Simulation summary

crystal, case, theory, remark, quadrupole coupling C_Q of ⁷¹Ga [MHz]
amorphous phase of InGaZnO₄ (270 K/ps quench), "Ga atom (bonded to 4 O at 1.77 to 1.92 Å), quenched structure 5, no defects", LAK on r2SCAN geometries, such values missed their lab check; a learned potential made the glass, 28.2